orthorhombic (Pca2_1) HfO2(001) ferroelectric capacitor with Ti-terminated TiN(111) electrodes at zero bias, 8 cation planes thick, rock-salt TiN strained to fit the film, abrupt single-domain model, polarization counted from cubic fluorite, with 1/2 O added and 1/2 H added for each outermost cation at its top interface, polarized away from the top interface, at the interface that the polarization points toward by r²SCAN+rVV10 (remark: not checked against measurements) -> O(film)–Ti(electrode) contacts per unit interface area 12.7 per nm², shortest contact distance between film O and electrode Ti atoms 1.97 Å, ⟨d⟩ of O(film)–Ti(electrode) contacts 2.12 Å, Hf(film)–Ti(electrode) contacts per unit interface area 28.0 per nm², shortest contact distance between film Hf and electrode Ti atoms 2.84 Å, ⟨d⟩ of Hf(film)–Ti(electrode) contacts 3.30 Å
orthorhombic (Pca2_1) Hf0.5Zr0.5O2(001) ferroelectric capacitor with Ti-terminated TiN(111) electrodes at zero bias, 8 cation planes thick, ordered alloy, rock-salt TiN strained to fit the film, abrupt single-domain model, polarization counted from cubic fluorite, with La in place of all the outermost cations and 1/2 O removed for each outermost cation at its top interface, polarized away from the top interface, at the interface that the polarization points away from by r²SCAN+rVV10 (remark: not checked against measurements; the film became distorted at an interface; the film reconstructed here) -> O(film)–Ti(electrode) contacts per unit interface area 15.1 per nm², shortest contact distance between film O and electrode Ti atoms 2.07 Å, ⟨d⟩ of O(film)–Ti(electrode) contacts 2.12 Å, La(film)–Ti(electrode) contacts per unit interface area 29.0 per nm², shortest contact distance between film La and electrode Ti atoms 3.12 Å, ⟨d⟩ of La(film)–Ti(electrode) contacts 3.81 Å